First-principles data

gaseous Si(nBu)F3, name: butyltrifluorosilane by binary-encounter-Bethe (BEB) theory on Hartree-Fock orbitals with an ωB97M-V threshold (remark: not checked against measurements) -> total electron-impact ionization cross section at the peak 14.6 Å², electron impact energy at maximum σ<sub>ion</sub> 90 eV
NiAl [Pm-3m], stoichiometric crystal by PBEsol + transition-state theory with r2SCAN vibrations (remark: the same calculation in r2SCAN missed its lab check on diffusion in compounds; a lower path may exist) -> diffusion activation energy Q of Al for net transport, not tracer diffusion, at 300 °C 3.25 eV, log10 D_Al (cm²/s) at 100 °C, net transport, not tracer -44.7, log10 D_Al (cm²/s) at 300 °C, net transport, not tracer -29.4, log10 D_Al (cm²/s) at 400 °C, net transport, not tracer -25.1